DFT results

With HSE06, we obtain for 2H-SiC in P63mc (+2.4% biaxial strain in the (11-20) plane, other dimensions held) a calculated smallest direct gap of 5.090 eV. When unstrained SiC (cubic, F-43m) is measured, the smallest direct gap is 6.0 eV (300 K).